{"formula": "Be7 C2 N2", "sg": "Fd3̄m", "xc": "r²SCAN", "ρ [g/cc]": 2.59, "energy above the lowest-energy combination of other phases [meV per atom]": 82, "cohesion energy [eV per atom]": 5.30}